Simulation summary

MACE-MPA-0 (machine-learned potential) run on HfSnO4(001) (P2/c), film thickness 5.3 Å finished: specific surface energy = 1.2 J/m2